Simulation summary

crystal  symmetry  system  measured  method  remark  result
GaInAsSb  C2/m  -  -  PBEsol  -  E_f 0.01 eV/atom
Al1 In3 N6 Sc2  Fmmm  +0.75% shear, axes [010] and [001]  -  r2SCAN  doubtful: the k-points may have missed a band edge, or a crossing of bands  harmonic mean of the directional hole effective masses 0.591 m₀
TiSiO4  F-43m  -  Ti0.5Si0.5O2 (alloy): static permittivity 23 (sol-gel film calcined at 600 C, 0.5 kHz to 13 MHz, approximate)  PBEsol  -  εs 4.9
C1 Ge1 Si2  R3m  -  -  PBE  -  near-Fermi-level density of states (DOS, window half-width ≈ 0.2 eV) 0.207 states/eV per atom
Cu  Im-3m  at 9 GPa  -  rSCAN  -  near-Fermi-level density of states (DOS, window half-width ≈ 0.2 eV) 0.279 states/eV per atom; average Fermi velocity 11.66 10⁵ m/s
zinc blende BeSe  F-43m  uniaxial strain ∥ [111]: -3.6%, transverse dimensions constant  unstrained BeSe (zincblende, F-43m): smallest direct gap 5.5 eV (direct gap at zone centre)  HSE06  -  calculated direct band gap 5.426 eV
Cr1 Na1 Se2  R-3m  -  -  PET-OMat-S (machine-learned potential)  -  lowest zone-center optical phonon frequency (negative if imaginary) 117.3 1/cm
Hf1 Pt1 Se4  C2/m  same cell size and shape as TiPtSe4  -  rev-vdW-DF2  -  near-Fermi-level density of states (DOS, window half-width ≈ 0.2 eV) 0.197 states/eV per atom
ordered Zr0.5Ti0.5SnS4  P2/m  -  -  PBE+D3(BJ)  -  mean S-site bond distance (CN = 3) 2.543 angstrom
Ta1 W2  I4/mmm  -  -  PBEsol  -  lattice constant a 3.183 angstrom; c 9.597 angstrom; density 18.74 g/cm³; average nearest-neighbor distance 2.742 angstrom
O6 Pb2 Sn1 Zr1  Fm-3m  -  -  PBE0@PBE  -  calculated VBM–CBM gap 4.35 eV
C4 Si3 Ti1  P-4m2  -  -  PBEsol  -  atomic volume 11.0 Å3/atom
ordered Ga0.5Al0.5N  P4/mmm  uniaxially strained by -3% along [001]  -  LDA  -  energy relative to the unstrained structure 8.663 meV atom⁻¹; uniaxial stress (+ tensile, − compressive) -11.15 GPa
ordered Sn0.5Ge0.5Se0.25Te0.75  Cm  -  -  PET-OMat-S (machine-learned potential)  -  E_f -0.22 eV/atom
Au1 In1 S3  C2/c  -  -  PBEsol  -  calculated VBM–CBM gap 0.42 eV
Sr2Hf2O5Te  I422  at 2 GPa  -  PET-MAD-S 1.6 (machine-learned potential)  -  atomic volume 16.3 Å3/atom